Computed values

formula & symmetry & theory & result \\
\hline
Ge$_2$Sc & Cmcm & r2SCAN meta-GGA & relative spread of the superconducting gap over the Fermi surface (r2SCAN, with any SOC correction) 43 %; clean-limit London penetration depth (r2SCAN, with any spin-orbit correction) 43 nm; intrinsic coherence length ξ$_0$ 564 nm; λ$_{ep}$⟨(ħω)²⟩ in r²SCAN, including any correction for spin–orbit coupling 187 meV²; α²F-weighted log-average phonon energy from r2SCAN, including any correction for SOC 16.7 meV \\
GaPdSc & Pnma & r2SCAN meta-GGA & relative spread of the superconducting gap over the Fermi surface (r2SCAN, with any SOC correction) 57 %; clean-limit London penetration depth (r2SCAN, with any spin-orbit correction) 54 nm; clean-limit coherence length (r2SCAN, with any SOC correction) 312 nm; λ$_{ep}$⟨(ħω)²⟩ in r²SCAN, including any correction for spin–orbit coupling 110 meV²; α²F-weighted log-average phonon energy from r2SCAN, including any correction for SOC 8.2 meV; clean-limit depairing current density 11 MA/cm² \\
CoSc$_2$Zr & Pnma & r2SCAN meta-GGA & relative spread of the superconducting gap over the Fermi surface (r2SCAN, with any SOC correction) 67 %; clean-limit London penetration depth (r2SCAN, with any spin-orbit correction) 133 nm; clean-limit coherence length (r2SCAN, with any SOC correction) 29 nm; λ$_{ep}$⟨(ħω)²⟩ in r²SCAN, including any correction for spin–orbit coupling 155 meV²; α²F-weighted log-average phonon energy from r2SCAN, including any correction for SOC 10.8 meV \\
OSc$_2$Y$_2$ & P4/mmm & r2SCAN meta-GGA & relative spread of the superconducting gap over the Fermi surface (r2SCAN, with any SOC correction) 73 %; clean-limit London penetration depth (r2SCAN, with any spin-orbit correction) 73 nm; clean-limit coherence length (r2SCAN, with any SOC correction) 167 nm; λ$_{ep}$⟨(ħω)²⟩ in r²SCAN, including any correction for spin–orbit coupling 165 meV²; α²F-weighted log-average phonon energy from r2SCAN, including any correction for SOC 13.8 meV \\